Simulation summary

## Na4Mn3TaS8 (space group R-3m)
r2SCAN meta-GGA results
mean Bader charge on sodium atoms: 0.86 e
mean Bader charge on manganese atoms: 1.32 e
mean Bader charge on tantalum atoms: 2.26 e
mean Bader charge on sulfur atoms: -1.21 e

## Pd₂PtTe₂ (space group Ibam)
r2SCAN meta-GGA results
reflectivity at 450 nm: 47 %
reflectivity at 550 nm: 52 %
reflectivity at 633 nm: 56 %
reflectivity at 650 nm: 57 %